First-principles data

When the Sr-Zr pair (SrHf–ZrHf) in monoclinic hafnia (P2₁/c, No. 14) is calculated with HSE06 hybrid DFT (remark: the host may rearrange around Sr_Hf–Zr_Hf(+2); shallow levels aren't counted), the maximum stable charge is 2 e.
When a Ti dopant on a Nb site (TiNb) in Li₄Ta₃NbO₁₂ (R3, No. 146) is calculated with r2SCAN with HSE06 band edges, the transition level ε(+3/+2) measured from the VBM is 1.09 eV and the transition level ε(+3/+2) measured down from the CBM is 4.09 eV.